Calculated properties

Q: What does DD-PBE0 give for As substituting for Si at the Σ5 (001) twist grain boundary in diamond-cubic Si (charge +1, one solute atom per 1.48 nm²) (remark: not checked against measurements; no finite-size charge correction)?
A: The segregation energy at the most stable site, relative to a substitutional site in bulk Si (negative = favorable segregation) is -0.24 eV.